Computed values

lanthanum hexaboride (LaB6) (space group Pm-3m) by PET-OMat-S (machine-learned potential) → polycrystalline P-wave velocity 8.418 km s⁻¹, transverse sound velocity vt of the polycrystalline aggregate 5.080 km s⁻¹, elastic Debye temperature θD 769.8 K; vs measured: Debye temperature = 468 K (from resistivity below 300 K, all phonon modes considered)
niobium(II) sulfide (NbS) (space group I4_1md) by DFT (PBEsol) → polycrystalline P-wave velocity 7.049 km s⁻¹, transverse sound velocity vt of the polycrystalline aggregate 3.917 km s⁻¹, elastic Debye temperature θD 525.1 K
FeCo3Ag (space group Cmcm) by DFT (PBEsol) → polycrystalline P-wave velocity 5.508 km s⁻¹, transverse sound velocity vt of the polycrystalline aggregate 2.796 km s⁻¹, elastic Debye temperature θD 409.2 K
Ni6Sc2B (space group Fm-3m) by PET-OMat-S (machine-learned potential) → polycrystalline P-wave velocity 5.580 km s⁻¹, transverse sound velocity vt of the polycrystalline aggregate 2.437 km s⁻¹, elastic Debye temperature θD 357.8 K
TaCo2 (space group C2/m) by DFT (PBEsol) → polycrystalline P-wave velocity 5.462 km s⁻¹, transverse sound velocity vt of the polycrystalline aggregate 2.833 km s⁻¹, elastic Debye temperature θD 408.3 K
Pb3Ru4Mn (space group I4/mmm) by r2SCAN meta-GGA → polycrystalline P-wave velocity 4.200 km s⁻¹, transverse sound velocity vt of the polycrystalline aggregate 1.974 km s⁻¹, elastic Debye temperature θD 257.3 K
CaPbGe2O6 (space group Fm-3m) by MACE-MPA-0 (machine-learned potential) → polycrystalline P-wave velocity 6.585 km s⁻¹, transverse sound velocity vt of the polycrystalline aggregate 3.759 km s⁻¹, elastic Debye temperature θD 550.7 K
LiRh7 (space group Fm-3m) by GFN1-xTB (tight binding) → polycrystalline P-wave velocity 5.346 km s⁻¹, transverse sound velocity vt of the polycrystalline aggregate 2.957 km s⁻¹, elastic Debye temperature θD 410.8 K
SnPb3S4 (space group Pm-3m) by DFT (PBEsol) → polycrystalline P-wave velocity 3.816 km s⁻¹, transverse sound velocity vt of the polycrystalline aggregate 2.144 km s⁻¹, elastic Debye temperature θD 242.2 K
RuTa7 (space group Im-3m) by PET-OMat-S (machine-learned potential) → polycrystalline P-wave velocity 4.055 km s⁻¹, transverse sound velocity vt of the polycrystalline aggregate 1.717 km s⁻¹, elastic Debye temperature θD 222.3 K
Co7Pt3Fe2 (space group C2/m) by r2SCAN meta-GGA → polycrystalline P-wave velocity 4.953 km s⁻¹, transverse sound velocity vt of the polycrystalline aggregate 2.419 km s⁻¹, elastic Debye temperature θD 349.8 K
UAs (space group Pm-3m) by r2SCAN meta-GGA (remark: doubtful) → polycrystalline P-wave velocity 3.646 km s⁻¹, transverse sound velocity vt of the polycrystalline aggregate 1.821 km s⁻¹, elastic Debye temperature θD 216.7 K
ZnAuLaCa (space group F-43m) by PET-OMAD-S (machine-learned potential) → polycrystalline P-wave velocity 3.483 km s⁻¹, transverse sound velocity vt of the polycrystalline aggregate 1.855 km s⁻¹, elastic Debye temperature θD 212.7 K
NiFr2F6 (space group Fm-3m) by PET-MAD-S 1.6 (machine-learned potential) → polycrystalline P-wave velocity 2.745 km s⁻¹, transverse sound velocity vt of the polycrystalline aggregate 1.327 km s⁻¹, elastic Debye temperature θD 163.6 K
NiMn2PdPt2Co2 (space group C2/m) by r2SCAN meta-GGA → polycrystalline P-wave velocity 4.879 km s⁻¹, transverse sound velocity vt of the polycrystalline aggregate 2.589 km s⁻¹, elastic Debye temperature θD 361.1 K
Ni2RhFe (space group P4/mmm) by r2SCAN meta-GGA → polycrystalline P-wave velocity 6.041 km s⁻¹, transverse sound velocity vt of the polycrystalline aggregate 3.230 km s⁻¹, elastic Debye temperature θD 470.5 K